First-principles data

Task: estimate the r2SCAN meta-GGA result for GaPtSr (space group P63/mmc).
Answer: main component Vzz of the EFG tensor at Pt 21.1 ×10²¹ V/m² and EFG asymmetry parameter η at the Pt site 0.00

Q: What does HSE06 hybrid DFT give for Ca_La–Mg_Al in rhombohedral lanthanum aluminum oxide (remark: a level of Ca_La–Mg_Al may be missing)?
A: The (0/-2) charge transition level above the VBM is 0.68 eV and the (0/-2) charge transition level below the CBM is 4.78 eV.

Q: What does r2SCAN meta-GGA give for the 193Ir Mössbauer spectrum of NiIrZn (space group C2/m)?
A: The Ir quadrupole splitting is -0.59 mm/s, the main component Vzz of the EFG tensor at Ir is -3.45 ×10²¹ V/m² and the EFG asymmetry parameter η at the Ir site is 0.84.

Q: What does r2SCAN + spin-orbit coupling give for CaPbO3 (space group Pnma) (remark: The undoped crystal's own electrons and holes change the coefficient by 10 μV/K or more up to 10¹⁸ per cm³ at 900 K, and the second set's often at heavier doping and lower temperature too. Those values hang on the gap, and on giving electrons and holes the same relaxation time. r2SCAN usually makes a gap too narrow. HSE06 gives these bands a gap of 1.70 eV)?
A: The equilibrium electron-hole pair density of the undoped crystal at 600 K is 8.6e+14 cm^-3.

Q: What does r2SCAN meta-GGA give for the 197Au Mössbauer parameters of ZnAu2SrSi (space group I-4m2)?
A: The Au quadrupole splitting is 2.12 mm/s, the main component Vzz of the EFG tensor at Au is 18.2 ×10²¹ V/m² and the EFG asymmetry parameter η at the Au site is 0.78.

Q: What does r2SCAN meta-GGA give for IrRh2MgO6 (space group R3)?
A: The Ir-site μ_spin magnitude (incl. SOC) is 0.28 Bohr magnetons.

Task: estimate the r2SCAN+rVV10 result for PuBr2Cl3 (space group Cm).
Answer: effective hole mass along a direction tilted 10° from the normal to the a–b plane 10 m₀, hole effective mass along the b axis 19 m₀ and effective hole mass along a direction 10° from the a axis 30 m₀

Q: What does r2SCAN meta-GGA give for AuIrCa6 (space group P-31c)?
A: The size of the Ir NMR quadrupolar coupling CQ is 59.8 MHz, the Ir NQR frequency ν_NQR (highest line) is 29.9 MHz, the main component Vzz of the EFG tensor at Au is 3.38 ×10²¹ V/m², the EFG asymmetry parameter η at the Au site is 0.00, the size of the Au NMR quadrupolar coupling CQ is 44.6 MHz and the Au NQR frequency ν_NQR (highest line) is 22.3 MHz.

Q: What does r2SCAN + spin-orbit coupling give for Al2GaFeLa (space group P4/mmm)?
A: The Fe orbital magnetic moment (spin quantization axis along b) is 0.036 Bohr magnetons and the Fe orbital moment for magnetization along the a axis is 0.034 Bohr magnetons.

Task: estimate the r2SCAN meta-GGA result for HgBaP2O7 (space group P-1).
Answer: main component Vzz of the EFG tensor at Hg 28.9 ×10²¹ V/m² and EFG asymmetry parameter η at the Hg site 0.74

Q: What does r2SCAN meta-GGA give for GaZnIr2Sc4 (space group R-3m)?
A: The main component Vzz of the EFG tensor at Ir is -0.28 ×10²¹ V/m², the EFG asymmetry parameter η at the Ir site is 0.00, the size of the Ir NMR quadrupolar coupling CQ is 5.47 MHz and the Ir NQR frequency ν_NQR (highest line) is 2.74 MHz.

Task: estimate the r2SCAN meta-GGA result for NiPd6Zn (space group P4/mmm).
Answer: spin polarization P at the Fermi energy -27 %